Compound  Space group  System  Functional  Remark  Result
hexagonal BeReN₂  P6₃/mmc, hexagonal  -  DFT (LDA)  -  D(E) averaged from about 0.2 eV below to about 0.2 eV above EF 0.518 states/eV per atom
trigonal NbReSSe₃  P3m1, trigonal  -  DFT (PBE)  -  D(E) averaged from about 0.2 eV below to about 0.2 eV above EF 0.755 states/eV per atom
monoclinic Cr₂HfAlN₄  P2/m, monoclinic  -  DFT (PBE)  -  D(E) averaged from about 0.2 eV below to about 0.2 eV above EF 0.173 states/eV per atom; spin polarisation in the vicinity of the Fermi level -81.47 %; maximum site-projected spin moment 2.470 μB
monoclinic MoCrSe₆  Pm, monoclinic  -  r2SCAN+rVV10  doubtful  D(E) averaged from about 0.2 eV below to about 0.2 eV above EF 0.242 states/eV per atom
orthorhombic InAuAl₂P₄  Pmm2, orthorhombic  [010] axis strained uniaxially by -1.6%  DFT (PBE)  -  D(E) averaged from about 0.2 eV below to about 0.2 eV above EF 0.312 states/eV per atom
hexagonal Ni₂Ge  P6₃/mmc, hexagonal  at p = 10 GPa  DFT (r2SCAN)  -  D(E) averaged from about 0.2 eV below to about 0.2 eV above EF 0.553 states/eV per atom
tetragonal Bi₂TiAlO₆  P4/mmm, tetragonal  at p = 3 GPa  DFT (PBE)  -  D(E) averaged from about 0.2 eV below to about 0.2 eV above EF 0.290 states/eV per atom
ScHfCo4  F-43m  -  rev-vdW-DF2  -  D(E) averaged from about 0.2 eV below to about 0.2 eV above EF 1.091 states/eV per atom
trigonal Ga₂S₂Se  P3̄m1, trigonal  at p = 0.5 GPa  DFT (r2SCAN)  -  D(E) averaged from about 0.2 eV below to about 0.2 eV above EF 0.325 states/eV per atom
tetragonal Li₂Be₂CTe  P4mm, tetragonal  at p = 20 GPa  DFT (PBE)  -  D(E) averaged from about 0.2 eV below to about 0.2 eV above EF 0.177 states/eV per atom
tetragonal K₂TiMoS₆  P4/mmm, tetragonal  at p = 6 GPa  DFT (r2SCAN)  -  D(E) averaged from about 0.2 eV below to about 0.2 eV above EF 0.419 states/eV per atom
WMo  Cmmm  +1.6% biaxial strain in the (100) plane  DFT (r2SCAN)  -  D(E) averaged from about 0.2 eV below to about 0.2 eV above EF 0.495 states/eV per atom; mean magnitude of the group velocity on the Fermi surface 7.902 10⁵ m/s; mean in-plane stress σ∥ (positive = tensile) 8.541 GPa
rhombohedral VNbCN  R3m, rhombohedral  (0001)-plane biaxial strain: -2.4%, cell clamped out of plane  DFT (r2SCAN)  -  D(E) averaged from about 0.2 eV below to about 0.2 eV above EF 0.389 states/eV per atom; mean magnitude of the group velocity on the Fermi surface 5.045 10⁵ m/s; strain energy 28.04 meV per atom; mean in-plane stress σ∥ (positive = tensile) -19.42 GPa
tetragonal Cu₂TiPd  P4/mmm, tetragonal  in the Cu₂ZrPd lattice  DFT (PBEsol)  -  D(E) averaged from about 0.2 eV below to about 0.2 eV above EF 1.163 states/eV per atom; mean magnitude of the group velocity on the Fermi surface 2.426 10⁵ m/s
IrAsI  -  freestanding sheet  DFT (r2SCAN)  -  D(E) averaged from about 0.2 eV below to about 0.2 eV above EF 0.748 states/eV per atom
monoclinic Ta₂HfW₂C₅  C2/m, monoclinic  -  DFT (r2SCAN)  -  D(E) averaged from about 0.2 eV below to about 0.2 eV above EF 0.307 states/eV per atom
orthorhombic ordered Zr₀.₅Ti₀.₅Si₂  F222, orthorhombic  (001) in-plane biaxial strain of +0.8%  DFT (PBE)  -  D(E) averaged from about 0.2 eV below to about 0.2 eV above EF 0.367 states/eV per atom; mean in-plane stress σ∥ (positive = tensile) 2.265 GPa
MoAg  Cmmm  +2% uniaxial strain along [001]  DFT (PBEsol)  -  D(E) averaged from about 0.2 eV below to about 0.2 eV above EF 0.677 states/eV per atom; mean magnitude of the group velocity on the Fermi surface 5.570 10⁵ m/s; strain energy 2.484 meV per atom; longitudinal stress in uniaxial tension (+) or compression (−) 1.946 GPa
WMo2  Fmmm  +1.5% biaxial strain in the (001) plane  DFT (PBE)  -  D(E) averaged from about 0.2 eV below to about 0.2 eV above EF 0.561 states/eV per atom; mean magnitude of the group velocity on the Fermi surface 7.307 10⁵ m/s; strain energy 9.539 meV per atom; mean in-plane stress σ∥ (positive = tensile) 6.433 GPa
KScPb2O6  Amm2  -  PW91  doubtful  D(E) averaged from about 0.2 eV below to about 0.2 eV above EF 0.140 states/eV per atom
tetragonal LaAlGe  I4₁md, tetragonal  +1.5% uniaxial deformation along [110], cell otherwise fixed  DFT (PBEsol)  -  D(E) averaged from about 0.2 eV below to about 0.2 eV above EF 0.246 states/eV per atom
hexagonal AuNiSn₂  P6̄m2, hexagonal  (0001)-plane biaxial strain: -3.6%, cell clamped out of plane  AM05  -  D(E) averaged from about 0.2 eV below to about 0.2 eV above EF 0.337 states/eV per atom; strain energy 43.06 meV per atom; mean in-plane stress σ∥ (positive = tensile) -10.93 GPa
hexagonal LaNi₄Au  P6̄m2, hexagonal  -  optB88-vdW  -  D(E) averaged from about 0.2 eV below to about 0.2 eV above EF 0.965 states/eV per atom; spin polarisation in the vicinity of the Fermi level -42.49 %; maximum site-projected spin moment 0.254 μB
rhombohedral NiAl₃  R3̄m, rhombohedral  (0001) in-plane biaxial strain of +0.75%  DFT (LDA)  -  D(E) averaged from about 0.2 eV below to about 0.2 eV above EF 0.299 states/eV per atom; strain energy 0.933 meV per atom; mean in-plane stress σ∥ (positive = tensile) 1.246 GPa